Calculated properties

an extra O atom in amorphous W50Si20N30, in one cell, at the most stable site, with nearby atoms W 1.94, W 1.96, W 2.01 Å away by r²SCAN (remark: a learned potential made the glass) → atoms-in-molecules (AIM) net charge on the O atom -1.14 e, approximate partial molar volume of oxygen (per atom) 5.6 Å^3, maximum atomic displacement in the host (occurring for N) 0.63 Å
α-cristobalite SiO2(101) with 4.9 single silanols per nm², surface O atom (bonded to Si, and to Si of the adsorbate; level with the adsorbate-free surface's top heavy atom) beside the adsorbed product of the step O-SiH(NMe2)2* + O3 → O-SiH(NMe2)(NMeCH2-OOOH)* (earlier: SiH(NMe2)3 binds at O-H and loses NMe2 as HNMe2), coverage 0.61 per nm² by r2SCAN on r2SCAN+rVV10 geometries (remark: the product may have lower forms) → Bader charge on O in the ground state -1.63 e, Q_Bader of O (final state, incl. core-hole charge) -0.91 e
Cl/Ge(100)-(2×1) (1 ML, one Cl per dimer atom), O atom (in O4Ru; bonded to Ru, and to Ge of the surface; one of 2 alike) of reacted RuO4 (inserted into a surface bond), at a coverage of 0.78/nm² by r2SCAN on r2SCAN+rVV10 geometries (remark: other products may be lower) → Bader charge on O in the ground state -1.01 e, range of initial-state O 1s core-level shifts among like atoms (max − min) 0.16 eV
hydroxylated wurtzite ZnO(10-10) (OH_t 3.0 nm⁻², OH_br 3.0 nm⁻², H2O 3.0 nm⁻²), surface O atom (bonded to H and Zn, and to Sn of the adsorbate; donating an H bond to O; 0.1 Å below the adsorbate-free surface's top heavy atom; one of 2 alike) beside the adsorbed product of the step O-H* + Sn(NMe2)4 → O-Sn(NMe2)3* + HNMe2, at a coverage of 0.75/nm² by r2SCAN on r2SCAN+rVV10 geometries (remark: the product may have lower forms) → Bader charge on O in the ground state -1.30 e, Q_Bader of O (final state, incl. core-hole charge) -0.83 e, range of initial-state O 1s core-level shifts among like atoms (max − min) 0.09 eV